Computed values

With PBE, we obtain for a two-dimensional (2D) nanosheet of monoclinic ordered WS0.5Se1.5 in #10 (1L) a mean electron effective mass of 0.45 m_e. Calculations on θ-Al2O3 in C2/m with r2SCAN (remark: doubtful: it includes the strain energy of another functional's geometry) yield a formation energy of -3.25 eV/atom. As measured, Al2O3 (α, R-3c) has a formation enthalpy of -1675.7 kJ/mol. With PW91, we obtain for the (11-20) surface of Ga2AlP2Sb in P3m1 (6.1 Å film) (remark: doubtful: it includes the strain energy of another functional's geometry) a surface energy of 0.62 J/m2. Calculations on SrZn3Cu2 in P6/mmm with PET-OMAD-S (machine-learned potential) yield a bulk modulus of 75 GPa. Calculations on monoclinic Zr2SnGeSi2N8 in #6 with PBE yield a mean distance from Sn to its 4 nearest neighbours of 2.021 Å and a mean distance from Zr to its 4 nearest neighbours of 2.071 Å. With PBEsol, we obtain for monoclinic TiMoSi2 in #11 a shortest distance between two atoms of 2.485 Å. With PBE, we obtain for a two-dimensional (2D) nanosheet of monoclinic HfPt2S6 in #12 (N = 2 layers) a hole mass (harmonic mean over directions) of 2.657 m_e. Calculations on a neutral vacant Nb site in orthorhombic Ba2CaPbNb4O12 in #69 (40-atom host supercell) with PBEsol yield a density of states within about 0.4 eV of the Fermi level of 0.154 states/eV per atom. With SevenNet-0 (machine-learned potential), we obtain for orthorhombic BaSrHf2O6 in #65 a formation energy of -3.41 eV/atom. With PBE, we obtain for a (001)-oriented surface of orthorhombic Ti2MoSi6 in #21 (thickness t = 13.0 Å) a surface energy of 1.94 J/m2. Calculations on a (11-20)-oriented surface of hexagonal HfTaN2 in #187 (thickness t = 9.1 Å) with PBE yield a work function of 4.09 eV. Calculations on a sheet of MoSeTe in Pmma (2 layers) with LDA yield a calculated band gap of 0.84 eV.